crystal & system & method & remark & potential energy (relative to the slab at rest and the projectile far away) [eV] \\
\hline
reconstructed amorphous Al2O3 with F & one impact of a neutral 5 eV H atom, normal incidence, impact parameter 1.32 Å to F (0.7 Å above the top) and 1.45 Å to Al (0.5 Å below the top), slab at 0 K, at the instant of peak force on the projectile & RPBE on r²SCAN geometries & not checked against measurements; one trajectory, not a mean; a learned potential made the glass & 2.63 \\
rearranged form of bare monoclinic HfO2(001) & one impact of a neutral 25 eV Ar atom, incident along the normal, on a line that passes 1.65 Å from O 0.1 Å below the top and 1.17 Å from O 1.7 Å below the top, slab at 0 K, at the moment of the greatest force on the projectile & PBEsol on r²SCAN geometries & not checked against measurements; one trajectory, not a mean & 7.15 \\
(111) face of silicon with one hydrogen atom bonded to each outermost atom & one impact of a neutral 50 eV Ar atom, polar angle 0°, aim 0.1 Å from highest Si, trajectory clearing H at 1.5 Å above the top by 0.10 Å and Si at the top by 0.10 Å, T_slab = 0 K, at F_max on the projectile & r²SCAN+rVV10 on r²SCAN geometries & not checked against measurements; one trajectory, not a mean & 12.71 \\
reconstructed β-Si3N4(0001) surface, free of adsorbates & one impact of a neutral 25 eV H atom, incident along the normal, aimed at a point 0.1 Å from the highest Si atom, on a line that passes 0.10 Å from Si 0.6 Å below the top and 1.66 Å from N at the top, slab at 0 K, at the moment of the greatest force on the projectile & PBEsol on r²SCAN geometries & not checked against measurements; the pseudopotentials make the closest collision's repulsion too low; one trajectory, not a mean & 23.82 \\